crystal, symmetry, method, density of states at the Fermi level with spin-orbit coupling [per eV per atom]
IrMoNbZr, F-43m, r2SCAN meta-GGA, 0.26